wurtzite AlP (space group No. 186), (10-10) face, thickness t = 16.7 Å / SevenNet-l3i5+D3(BJ) (machine-learned potential) / specific surface energy: 1.0 J m⁻²